Simulation summary

According to r2SCAN+rVV10, a Ga dangling bond back-bonded to three N atoms near the interface of SiO2 on the polar faces of GaN (0.7 Å into the GaN from interface 1, the Ga face, (0001), of GaN against SiO2, total charge 0, reaction: among the atoms of Ga-H + HCl, a step that breaks Ga-H and O-H and forms Ga-Cl and H-H) (remark: one path at one site in one model; a more direct path may be much lower; not checked against measurements) has a forward reaction barrier of 0.41 eV and a back-reaction barrier, Eb,rev of 0.55 eV. At the DFT (r2SCAN) level, an O atom (bonded to 2 In and 1 Zn; 2.55 Å from the defect) at an O vacancy holding two H (charge 0; as two H on metals; the missing O was bonded to 2 In and 2 Zn; nearest metals Zn at 1.8 Å, In at 2.2 Å, In at 2.4 Å, Zn at 2.6 Å and Ga at 3.3 Å) in non-crystalline In–Ga–Zn oxide with [In]:[Ga]:[Zn] = 1:1:2 (remark: not checked against measurements; a learned potential made the glass; with the core hole its sign may differ) shows an O 1s binding energy shift without final-state effects, relative to the O average in the defect-free film of -0.30 eV and an O 1s BE shift (initial state only, same atom, defective minus pristine) of -0.03 eV. According to HSE06-D3(BJ)//r2SCAN+rVV10, the reaction Si* + H(Me2amd)(g) → Si(Me2amd)* + H* (on O) (Me2amd = N,N'-dimethylacetamidinate) at a top Si atom (originally bonded to 4 O) on amorphous SiO2 presenting 1.4 free OH per nm² (1.45 nm² surface cell) (remark: not checked against measurements; another Si also takes a fifth neighbour, which the equation doesn't show; one patch of a glass that a learned potential made; the site is in a strained three-membered ring; the surface is metastable, as it has a lower form) has a reaction energy of ligand uptake of -1.97 eV. At the HISS level, oxygen interstitial close to the amorphous HfO2/amorphous Al2O3 interface (distance to interface 2 = 5.1 Å, in a-Al2O3, CN(O) = 2 at q = +2, CN(Al) = 3 at q = -2, EF - E_VBM(a-HfO2) = 0, μ referenced to O2 molecules) (remark: one site in one model; its depth differs with its charge; not checked against measurements) shows a formation energy of the +2 charge state of -1.35 eV and a formation energy of the +1 charge state of 0.05 eV. According to r2SCAN on HSE06 geometries, substitutional Au on the Zr site in monoclinic ZrO2 (space group P2_1/c) (charge -2, spin 1/2, about C1 symmetry, nucleus: Zr with 7 O at 2.00 to 2.28 Å, 3.67 Å from the atom with the most spin) (remark: hardly checked against measurements for such a metal; the isotropic part lacks core polarization; in a test radical the isotropic part was over 25% off the all-electron value) has a ⁹¹Zr dipolar hyperfine term T (A∥ = a_iso + 2T) of -0.96 MHz. At the BEEF-vdW on rescaled rev-vdW-DF2 geometries level, a single Co dopant replacing a host atom 0.7 Å under the Ru(10-10) surface (remark: the same calculation in rev-vdW-DF2 missed its lab check on pure metals; its moment differs between functionals, so its structure may too) shows a substitutional formation energy referenced to ferromagnetic solid Co and to solid Ru of 0.13 eV. According to DFT (r2SCAN), Al on La's site next to Hf on La's site in hexagonal La2O3 (space group P-3m1) (charge -1) (remark: such values missed their lab check, which had only other elements) has an average change in lanthanum 3d binding energy from its perfect-crystal value for 2 atoms 3.3 Å from the defect center (initial-state approximation) of -0.06 eV, an average change in lanthanum 3d binding energy from its perfect-crystal value for 2 atoms 3.4 Å from the defect center (initial-state approximation) of 0.03 eV, a La 3d EB(defective) − EB(pristine) in the initial-state picture for an atom 4.3 Å from the defect centre of -0.23 eV and a La 3d EB(defective) − EB(pristine) in the initial-state picture for an atom 4.7 Å from the defect centre of 0.13 eV. At the optB86b-vdW on r2SCAN geometries level, Ta impurity in RuSi (space group Pm-3m) (chemical potentials bounded by the elemental phases or spontaneous vacancy formation, competing compounds not considered) (remark: the same calculation in r2SCAN missed its lab check; this route is in doubt) shows an equilibrium Ea for Ru-vacancy-assisted diffusion from the ground-state site, Ru-rich of 5.40 eV and an equilibrium Ea for Ru-vacancy-assisted diffusion from the ground-state site, Si-rich of 3.93 eV. According to r2SCAN+rVV10, Si on the Ga site at the 180° domain boundary on the (11-20) plane in wurtzite GaN (armchair IDB, charge state q = +1, defect coverage of 1 per 114 Å² of domain wall) (remark: not checked against measurements; uncorrected for its images' field, which can attract the wall) has a defect binding energy at the domain wall, where positive values favour binding of 0.131 eV and an energy difference between the two domains (absolute value) of 0.000 eV. At the optB88-vdW//rev-vdW-DF2 level, cyclo[C(CH)CHCHCHCH] adsorbed on Rh(100) (remark: the same calculation in rev-vdW-DF2 missed its lab check) shows an E_f (vs. CH4(g), H2(g)) of 4.74 eV. At the r2SCAN+rVV10 level, a short-circuited capacitor of tetragonal P4mm BaTiO3 (001) between a SrO-terminated SrRuO3(001) bottom electrode and an Al(001) top electrode (17 cation planes thick, ending in TiO2, cubic perovskite SrRuO3 and fcc Al strained to fit the film, abrupt single-domain model, polarized away from the top interface, reached by spontaneous reversal from the opposite polarity, planes counted from the interface that the polarization points away from) (remark: not checked against measurements; an electrode reconstructed) shows a DOS at the Fermi level in cation layer 13 of 0.010 per eV per cation, a DOS at the Fermi level in cation layer 14 of 0.00011 per eV per cation, a DOS at the Fermi level in cation layer 15 of 0.0057 per eV per cation, a DOS at the Fermi level in cation layer 16 of 0.0014 per eV per cation and a DOS at the Fermi level in cation layer 17 of 0.072 per eV per cation. According to hybrid DFT (HSE06), the vacancy–Al complex (V_Mg–Al_Mg) in MgO (most stable configuration of each charge state) (remark: not checked against measurements) has a ΔE^f (q = -1, EF = Ev, hydrostatic, ΔV/V0 = -1.5%) of -39 meV, a ΔE^f (q = -1, EF = Ev, hydrostatic, ΔV/V0 = +1.5%) of 32 meV, a formation energy relative to the unstrained crystal at -2% biaxial strain in the (001) plane, most stable orientation, defect charge -1, Fermi energy at the valence band edge of -183 meV, a formation energy relative to the unstrained crystal at +2% biaxial strain in the (001) plane, most stable orientation, defect charge -1, Fermi energy at the valence band edge of -16 meV, an E_form(ε = -1%) − E_form(ε = 0), uniaxial σ ∥ [110], q = -1, EF = EV, lowest-energy orientation of -71 meV and an E_form(ε = +1%) − E_form(ε = 0), uniaxial σ ∥ [110], q = -1, EF = EV, lowest-energy orientation of -44 meV.